First-principles data

compound & symmetry & case & method & remark & isotropic ²⁷Al hyperfine coupling a [MHz] & axial ²⁷Al hyperfine coupling b (A∥ = a + 2b) [MHz] \\
\hline
alpha-Al2O3 & R-3c & C on Al's site, charge +3, spin 1, about C1 symmetry, nucleus: Al with 6 O at 1.83 to 1.99 Å, 1.85 Å from the atom with the most spin & r2SCAN on HSE06 geometries & the isotropic part lacks core polarization & -12.6 & 0.49 \\
aluminum nitride AlN & - & N-on-Al antisite, charge +1, spin 1/2, about Cs symmetry, nucleus: Al with 4 N at 1.86 to 1.98 Å, 2.85 Å from the atom with the most spin, mean of 2 alike & r2SCAN on HSE06 geometries & the isotropic part lacks core polarization & 6.49 & 1.47 \\